surface-hydroxylated α-Al₂O₃(0001) with bridge-bonded OH at an areal density of 15.3 nm⁻², band of the antisymmetric deformation of CH3 bonded to C (2 modes per cell) at the reacting site after the step O-H* + Ru(EtCp)2 → O-Ru(EtCp)* + EtCpH, in-plane cell area of 1.4 nm² by PBEsol (remark: not checked against measurements; the product may have lower forms) => IR band intensity per simulation cell (electric field along the surface normal) 9.4 km/mol
gaseous Mn(iPr-amd)2⁻, septet, anion of: bis(N,N'-diisopropylacetamidinato)manganese by ωB97X-D3(BJ) (remark: the ion is at best metastable) => Hirshfeld partial charge on manganese 0.06 e, Hirshfeld charge on each N,N'-diisopropylacetamidinato ligand -0.53 e, Mn Hirshfeld spin population 5.45, lowest Hirshfeld spin population on one N,N'-diisopropylacetamidinato ligand 0.27, highest Hirshfeld spin population on one N,N'-diisopropylacetamidinato ligand 0.28
Ir self-diffusion along the coincidence interface of Ir(111) with bcc Ta(110), commensurate 6:5 supercell, rotated 19.5°, with Ta strained 0.8%/-1.3% by PBEsol (remark: the same calculation in r2SCAN missed its lab check; an idealized interface; metastable, as the host can rebuild around the defect; the defect probably lies lower away from the interface; may depend on the cell's width) => minimum activation energy over directions, referenced to bulk diffusion -1.51 eV
HCOOH(ads) → HCOO(ads) + H(ads) on Rh(111) at a PF₃ precoverage of 3.0 nm⁻², in-plane cell area 1.01 nm² by harmonic transition-state theory on optB88-vdW//rev-vdW-DF2 (remark: the same calculation in rev-vdW-DF2 missed its lab check on clean surfaces' barriers; any barrier to entering the layer is left out) => log10 γ (reaction probability per gas-phase collision with the surface, no blocking by the layer, 300 °C) 0.0
non-crystalline Al₂O₃ layer over a non-crystalline In₃GaZn₂O₈ underlayer, Al atom (bonded to 5 O at 1.73 to 2.01 Å; 3.6 Å from the defect's centre; 2.1 Å into the amorphous Al2O3 from the interface) at an O vacancy with added S (charge +6; 1.1 Å into the amorphous In3GaZn2O8 from the interface) in a stack by PBEsol ΔSCF on HSE06 geometries (remark: atoms' shifts narrowly missed their lab check; one small model of the interface; includes a wider rearrangement of the stack; an unsure alignment; atoms move off their sites; the passivant doesn't stay bonded at the defect; the frozen core made Al's shifts 12% off in test molecules) => core-level shift (CLS) of Al 2p from its mean binding energy inside the pristine (defect-free) amorphous Al₂O₃ 2.05 eV, Al 2p initial-state shift with respect to the average binding energy in the interior of the amorphous Al₂O₃ without the defect 2.05 eV, final-state relaxation component of the aluminum 2p photoemission shift from the average line inside the amorphous Al₂O₃ before the defect is introduced 0.00 eV
Li-Ir compound LiIr₃ [Imm2], (011)-oriented single crystal, current direction [100], completely diffuse boundary scattering at the surfaces by r²SCAN + a Boltzmann size-effect model (remark: not checked against measurements; its bulk resistivity comes from a calculation that missed its lab check) => electrical resistivity at T = 295 K for a square cross-section interconnect line with 5 nm width 13.7 μΩ-cm, electrical resistivity at T = 295 K for a square cross-section interconnect line with 10 nm width 11.5 μΩ-cm, electrical resistivity at T = 295 K for a square cross-section interconnect line with 20 nm width 10.2 μΩ-cm
amorphous Ga-Zn oxide (Ga:Zn = 1:1), O atom (neighbours Ga at 1.88 Å (which has 4 O), Zn at 2.01 Å (4 O), Zn at 2.04 Å (4 O), Zn at 2.07 Å (4 O); 3.14 Å from the defect) at an O vacancy (charge +2; the missing O was bonded to 2 Ga and 1 Zn; nearest metals Ga at 3.0 Å, Zn at 3.0 Å, Ga at 3.0 Å, Ga at 3.0 Å and Ga at 3.7 Å) by HSE06 on r²SCAN geometries (remark: such values missed their lab check; a learned potential made the glass; includes a lasting rearrangement of the glass) => ¹⁷O QCC (C_Q) 2.94 MHz, electric field gradient asymmetry parameter 0.85
the reaction N2H4* → 2 NH2* on Mo(110) precovered with 2.3 (EtCp) per nm², 1.75 nm² cell by r²SCAN+rVV10//rev-vdW-DF2 (remark: the same calculation in rev-vdW-DF2 missed its lab check on clean surfaces' barriers) => activation energy (E_a) relative to the adsorbed reactant state 0.35 eV, reverse activation energy relative to the separately adsorbed products 3.37 eV
the reaction Si3H8* → SiH3SiHSiH3* + H* on Si-terminated CoSi2(111) precovered with 3.6 CO per nm², 1.12 nm² cell by optB88-vdW//rev-vdW-DF2 (remark: the same calculation in rev-vdW-DF2 missed its lab check on clean surfaces' barriers; any barrier to entering the layer is left out) => apparent activation energy relative to the gas-phase reactant -0.06 eV
bare (1̄11) surface of monoclinic HfO₂, Cl atom (bonded to 2 Hf of the surface) of reacted WCl6 (split into Cl5W (on Hf and O) and Cl (on Hf)), surface coverage 0.76 nm⁻² by HSE06 ΔSCF on r²SCAN+rVV10 geometries (remark: its lab check passed, but had no case like this; other products may be lower) => Cl 2p3/2 core ionization energy (relative to the vacuum level of the surface with no adsorbate, calibrated using one experimental peak) 203.78 eV
Pr-substituted polar orthorhombic ZrO₂ with Pr on 6.25% of cation sites and 1.56% of the O sites vacant to compensate it, σ = 0, Zr₃₀Pr₂O₆₃ SQS (one configuration), homogeneous P reversal through P4_2/nmc by r²SCAN+rVV10 (remark: this method missed its lab check; real films switch at far lower fields) => E_c (intrinsic, max. path slope, forward) 7.5 MV/cm, intrinsic coercive field for backward switching, from the steepest slope of the energy path 4.2 MV/cm
rutile GeO2 [P42/mnm], Rh on Ge's site, charge 0, spin 1/2, about D2h symmetry, nucleus: O with 3 Ge at 1.88 to 1.91 Å, 3.93 Å from the atom with the most spin, mean of 8 alike by PBEsol on HSE06 geometries => a_iso(¹⁷O) -0.66 MHz, ¹⁷O anisotropic hfi parameter (A∥ − a)/2 -0.79 MHz, ¹⁷O quadrupolar coupling constant C_Q 7.76 MHz, site spin magnetisation (Voronoi-cell integration) 0.004 electrons
m-zirconia, substitutional magnesium impurity at the zirconium site neighboring hydrogen at an interstitial site, charge 0, spin 1/2, about C1 symmetry, nucleus: O with 1 H at 1.74 Å, 2 Zr at 2.07 to 2.12 Å and 1 Mg at 2.11 Å, 2.7 Å from the atom with the most spin by HSE06 (remark: this charge is never the stable one) => smallest-magnitude principal value of the ¹⁷O hyperfine tensor -2.04 MHz, principal component of A(¹⁷O) with the second-largest magnitude -2.24 MHz, ¹⁷O principal hyperfine coupling constant (largest in magnitude) -20.0 MHz, core spin-polarisation contribution to A_iso(¹⁷O) 4.81 MHz
the reaction CH2CH* → CH2C* + H* on Al-terminated D023-ZrAl3(110) by harmonic transition-state theory on r²SCAN+rVV10//rev-vdW-DF2 (remark: the same calculation in rev-vdW-DF2 missed its lab check on barriers) => log10 k_fwd (s⁻¹) at 200 °C 4.8, log10 k_fwd (s⁻¹) at 300 °C 6.2, log10 k_fwd (s⁻¹) at 400 °C 7.2, log10 of the reverse reaction rate per site in s⁻¹ at unit coverages and 300 °C 6.7
gaseous Ta(NMe2)4, name: tetrakis(dimethylamido)tantalum by binary-encounter-Bethe (BEB) theory on G0W0 levels//ωB97X-D3(BJ) (remark: not checked against measurements) => σ_ion (total, electron impact, 8 eV) 0.850 Å², σ_ion (total, electron impact, 10 eV) 2.54 Å², σ_ion (total, electron impact, 12 eV) 4.53 Å², σ_ion (total, electron impact, 15 eV) 8.76 Å², σ_ion (total, electron impact, 20 eV) 18.0 Å², σ_ion (total, electron impact, 30 eV) 30.9 Å²
shorted FeCAP made of (001)-oriented Pca21 Hf₀.₅Zr₀.₅O₂ and Mo(110) electrodes, 8 cation planes thick, ordered alloy, bcc Mo strained to fit the film, abrupt single-domain model, polarization counted from cubic fluorite, polarized from bottom to top, one added H atom between cation planes 6 and 7 from the bottom, one per 79 Å², neutral cell, planes counted from the interface the polarization points away from by r²SCAN+rVV10 (remark: not checked against measurements) => defect-induced band-edge shift in cation plane 7 (referenced to E_F) -0.12 eV, defect-induced band-edge shift in cation plane 8 (referenced to E_F) 0.00 eV
a-InGaZnO (In:Ga:Zn = 2:1:3), O atom (bonded to 1 In, 1 Ga and 2 Zn; 2.81 Å from the defect) at an O vacancy with one H 3.7 Å away (charge +1; as H on metal; the missing O was bonded to 3 In and 2 Zn; the metals nearest to the vacant site are Zn at 2.2 Å, In at 2.2 Å, In at 2.3 Å, In at 2.5 Å and Zn at 2.5 Å) by HSE06 on r²SCAN geometries (remark: such values missed their lab check; a learned potential made the glass) => ¹⁷O QCC (C_Q) -2.30 MHz
α-cristobalite SiO2(101) with 4.9 single silanols per nm², V atom (in Cl3HOV; bonded to O and 3 Cl, and to O of the surface) of the adsorbed product of the step O-H* + VOCl3 → O-VCl3(OH)*, coverage 0.61 per nm² by r²SCAN ΔSCF on r²SCAN+rVV10 geometries (remark: not checked against measurements; the product may have lower forms; less sure for a transition metal in a compound) => initial-state effect on the vanadium 2p3/2 binding-energy shift with respect to V bound to O and 3 Cl in gas-phase VOCl₃ 0.86 eV
Sr/Nb co-substituted Pca2₁ ZrO₂ (Sr on 6.25% of cation sites, Nb on 12.5% of cation sites), 0 GPa, one Zr₂₆Nb₄Sr₂O₆₄ quasirandom supercell, spatially uniform +P to −P switching, cross-plane oxygen motion through Pbcm by r2SCAN (remark: not checked against measurements) => polarization switching barrier 126.7 meV per formula unit, energy offset of the reversed-polarization state from the starting state, without dopant migration 2.9 meV per formula unit, switched charge density along c divided by two (P_s) 74.6 μC/cm2
reaction chd* → cyclo[CH2CHCHCHCHCH]* + H* on Ru(0001) precovered with 2.9 tmm per nm², 1.02 nm² cell, chd: 1,3-cyclohexadiene, tmm: trimethylenemethane by harmonic transition-state theory on RPBE//rev-vdW-DF2 (remark: may be too fast, as any rise to the separated fragments isn't counted) => log10 γ (reaction probability per gas-phase collision with the surface, no blocking by the layer, 300 °C) -37.1
the reaction N2H4* → 2 NH2* on Ir(111) precovered with 1.2 (EtCp) per nm², 1.61 nm² cell by rev-vdW-DF2 (remark: this method missed its lab check on clean surfaces' barriers; the clean surface's cell may differ in width) => ΔE_TS relative to the clean surface (gas-phase reference for both) 0.44 eV
the reaction Si2Cl6* → SiCl2SiCl3* + Cl* on Si-terminated PtSi(011) (axes b < a < c) precovered with 3.8 CH3 per nm², 1.58 nm² cell by r²SCAN+rVV10//rev-vdW-DF2 (remark: the same calculation in rev-vdW-DF2 missed its lab check on clean surfaces' barriers; DFT didn't follow the whole path) => activation energy (E_a) relative to the adsorbed reactant state 0.46 eV, apparent activation energy relative to the gas-phase reactant -0.17 eV, ΔE_TS relative to the clean surface (gas-phase reference for both) 0.01 eV
Er-substituted polar orthorhombic ZrO₂ with Er on 6.25% of cation sites and 1.56% of the O sites vacant to compensate it, biaxially strained (0%) (111) film, single Zr₃₀Er₂O₆₃ SQS, coherent polarization reversal through the tetragonal structure by HSE06 on r²SCAN+rVV10 geometries (remark: 4f levels left out) => calculated VBM–CBM gap (at the transition state) 5.19 eV
a-InGaZnO (In:Ga:Zn = 3:2:1), Zn atom (neighbours O at 1.87, 1.89 and 2.01 Å; nearest metal Zn at 3.18 Å; 2.47 Å from the defect) at an O vacancy (charge +2; the missing O was bonded to 1 In, 1 Ga and 2 Zn; nearest metals Ga at 2.3 Å, Zn at 2.3 Å, Zn at 2.5 Å, In at 2.6 Å and Zn at 3.1 Å) by r2SCAN (remark: such values missed their lab check; a learned potential made the glass) => QCC C_Q for Zn-67 49.5 MHz, electric field gradient asymmetry parameter 0.49